B2 HfRu (Pm-3m) / r²SCAN / elastic constant (C11): 409 GPa / elastic constant (C12): 109 GPa / elastic constant (C44): 87.8 GPa
γ-iron(III) oxide-hydroxide (Cmc21) / r²SCAN+U+rVV10 / nearest neighbours (O–H): 1.00 Å / nearest neighbours (Fe–O): 1.98 Å